Calculated properties

formula & space group & system & functional & remark & surface energy σ [J/m2] \\
\hline
(11-2) Na2InAlSn4 surface & Cc & - & r2SCAN+rVV10 & perhaps lowered by a distortion & 0.66 \\
Ta9WGa6C2 & P312 & (10-10) surface & r2SCAN & - & 2.38 \\
(010) Sr2AuTe surface & Cmcm & alternative slab cut & r2SCAN+rVV10 & - & 0.42 \\
(201) TbInF4 surface & Cm & - & r2SCAN & - & 0.36 \\
PbSc2O2 & I4/mmm & (101) surface & r2SCAN & - & 0.90 \\
(021) ZrTi3O8 surface & P2 & - & r2SCAN & - & 1.20 \\
(201) Sr3Al2P4 surface & C2/c & - & r2SCAN+rVV10 & - & 0.85 \\
(C2H6)(CH4)(HCl)2(PBrF2) & P1 & (100) slab & r2SCAN+rVV10 & - & 0.10 \\
(100) Pd2P2O7 surface & C2/c & - & r2SCAN & - & 0.74 \\
(100) Ca7ZrTi8N16 surface & P4mm & - & r2SCAN & - & 1.21 \\
(100) ZnInAlGeSb4 surface & I-4 & - & r2SCAN & - & 0.63 \\
(11-1) Sn3WO6 surface & C2/m & - & r2SCAN & - & 0.23 \\
(110) In2TeO6 surface & P42/mnm & - & r2SCAN & - & 1.26 \\
HoScPd & Pnma & (102) surface & r2SCAN & - & 1.28 \\
(001) Cd4Sb4AsP3 surface & C2 & - & r2SCAN & - & 0.38 \\
(111) MgIr2O4 surface & Fd-3m & - & r2SCAN & may be polar & 1.82 \\
(321) Nb12RhGe3 surface & Fm-3 & - & r2SCAN & - & 2.29 \\
(01-12) NiPtO3 surface & R3c & - & r2SCAN+U & may be polar & 1.63 \\
(02-21) RbGeH3 surface & R3m & - & r2SCAN+rVV10 & - & 0.16 \\
(110) Ta2IrB2 surface & P4/mbm & - & r2SCAN & - & 3.20 \\
(001) FeNbO4 surface & C2/m & - & r2SCAN+U & - & 0.69 \\
(010) CaGa2O4 surface & Pna21 & - & r2SCAN & - & 1.10 \\
(112) Sr2Bi2CuTi3O12 surface & C2 & - & r2SCAN & may be polar & 0.97 \\
(010) CaRhSn2 surface & Cmcm & - & r2SCAN & - & 0.71 \\
(-221) KPOF5 surface & P-1 & - & r2SCAN+rVV10 & perhaps lowered by a distortion & 0.21 \\
(100) Si13As9 surface & P2/m & - & r2SCAN & - & 0.27 \\
(0001) Zn2Ga4O7F surface & R3m & - & r2SCAN & - & 0.04 \\
(110) Sr2NbO4 surface & I4/mmm & - & r2SCAN+rVV10 & - & 1.16 \\
(10-1) Sc2Zr3N6 surface & C2/m & - & r2SCAN & - & 1.26 \\
(100) Fe2Pt3 surface & Fdd2 & - & r2SCAN & - & 1.70 \\
(211) murdochite-type Mg6MnO8 surface & - & - & r2SCAN & - & 2.30 \\
(0001) CaNiCo2O6 surface & R-3 & without spin polarization & r2SCAN+rVV10 & - & 1.42 \\